Calculated properties

Calculations on Ni2 Sb1 Se3 (R-3m) with r2SCAN+rVV10 yield a density of states at the Fermi level with spin-orbit coupling of 0.45 per eV per atom.
With DFT-r2SCAN, we obtain for La2RuPt (P4/mmm) a density of states at the Fermi level with spin-orbit coupling of 0.27 per eV per atom and a cohesion energy calculated with SO coupling of 5.36 eV/atom.